First-principles data

With r2SCAN + spin-orbit coupling, we obtain for Ag3BiF6 in P21/c, no. 14 a VB spin splitting of 0.00 meV, a spin-splitting coefficient αVB of 0.00 eV Å, an energy separation of the spin-split conduction bands of 0.00 meV and a linear spin-splitting coefficient of the conduction band of 0.00 eV Å.

With r2SCAN + spin-orbit coupling, we obtain for C8H12F6N3P in P-1 a VB spin splitting of 0.00 meV, a spin-splitting coefficient αVB of 0.00 eV Å, an energy separation of the spin-split conduction bands of 0.00 meV and a linear spin-splitting coefficient of the conduction band of 0.00 eV Å.

Calculations on SrMg3TiN4 in Cm, no. 8 with r2SCAN + spin-orbit coupling yield a VB spin splitting of 2 meV and an energy separation of the spin-split conduction bands of 19 meV.

With r2SCAN + spin-orbit coupling, we obtain for La2Nb3O8S2 in Pnnm a VB spin splitting of 0.00 meV, a spin-splitting coefficient αVB of 0.00 eV Å, an energy separation of the spin-split conduction bands of 0.00 meV and a linear spin-splitting coefficient of the conduction band of 0.00 eV Å.

With r2SCAN + spin-orbit coupling, we obtain for rubidium aluminum sulfate in C2/m, no. 12 a VB spin splitting of 0.00 meV, a spin-splitting coefficient αVB of 0.00 eV Å, an energy separation of the spin-split conduction bands of 0.00 meV and a linear spin-splitting coefficient of the conduction band of 0.00 eV Å.

With r2SCAN + spin-orbit coupling, we obtain for Fr2TeCl4 in I4/mmm, no. 139 a VB spin splitting of 0.00 meV, a spin-splitting coefficient αVB of 0.00 eV Å, an energy separation of the spin-split conduction bands of 0.00 meV and a linear spin-splitting coefficient of the conduction band of 0.00 eV Å.

With r2SCAN + spin-orbit coupling, we obtain for Sr2SnBiP in P21/m, no. 11 a VB spin splitting of 0.00 meV, a spin-splitting coefficient αVB of 0.00 eV Å, an energy separation of the spin-split conduction bands of 0.00 meV and a linear spin-splitting coefficient of the conduction band of 0.00 eV Å.

Calculations on LiTlMgF6 in P42nm, no. 102 with r2SCAN + spin-orbit coupling yield a VB spin splitting of 0.00 meV and an energy separation of the spin-split conduction bands of 0.00 meV.

With r2SCAN + spin-orbit coupling, we obtain for K2Na2CeS4 in C2/m, no. 12 a VB spin splitting of 0.00 meV, a spin-splitting coefficient αVB of 0.00 eV Å, an energy separation of the spin-split conduction bands of 0.00 meV and a linear spin-splitting coefficient of the conduction band of 0.00 eV Å.

Calculations on FrAcPo2 in R-3m, no. 166 with r2SCAN + spin-orbit coupling yield a VB spin splitting of 0.00 meV, a spin-splitting coefficient αVB of 0.00 eV Å, an energy separation of the spin-split conduction bands of 0.00 meV and a linear spin-splitting coefficient of the conduction band of 0.00 eV Å.

Calculations on Rb3LiMg2Cl8 in P-3m1 with r2SCAN + spin-orbit coupling yield a VB spin splitting of 0.00 meV, a spin-splitting coefficient αVB of 0.00 eV Å, an energy separation of the spin-split conduction bands of 0.00 meV and a linear spin-splitting coefficient of the conduction band of 0.00 eV Å.

Calculations on SrI2·2H2O in C2/c, no. 15 with r2SCAN + spin-orbit coupling yield a VB spin splitting of 0.00 meV, a spin-splitting coefficient αVB of 0.00 eV Å, an energy separation of the spin-split conduction bands of 0.00 meV and a linear spin-splitting coefficient of the conduction band of 0.00 eV Å.

Calculations on CH6N2OS in P21/c with r2SCAN + spin-orbit coupling yield a VB spin splitting of 0.00 meV, a spin-splitting coefficient αVB of 0.00 eV Å, an energy separation of the spin-split conduction bands of 0.00 meV and a linear spin-splitting coefficient of the conduction band of 0.00 eV Å.

Calculations on Rb5CuO2(CO3) in Pmm2 with r2SCAN + spin-orbit coupling yield a VB spin splitting of 0.00 meV and an energy separation of the spin-split conduction bands of 0.00 meV.

With r2SCAN + spin-orbit coupling, we obtain for CaAu2F12 in P-4m2, no. 115 a VB spin splitting of 0.00 meV and an energy separation of the spin-split conduction bands of 0.00 meV.

Calculations on Tl2CeMgSe4 in P2/m, no. 10 with r2SCAN + spin-orbit coupling yield a VB spin splitting of 0.00 meV, a spin-splitting coefficient αVB of 0.00 eV Å, an energy separation of the spin-split conduction bands of 0.00 meV and a linear spin-splitting coefficient of the conduction band of 0.00 eV Å.